DFT results

Zr3Pb (Pm-3m) by r²SCAN+rVV10 → mean atomic volume 22.6 Å^3/atom
Ge2SeS (P21/m) by optB86b-vdW → mean atomic volume 22.3 Å^3/atom